DFT results

| formula | symmetry | case | theory | average nearest-neighbor distance ⟨d_NN⟩ [Å] | film thickness measured between the outermost atomic centers [Å] | smallest interatomic separation [Å] |
|---|---|---|---|---|---|---|
| SnSi4CGe4(100) slab | #44 | 3.8 Å thin film | DFT-PBE | 2.266 | 3.399 | 1.804 |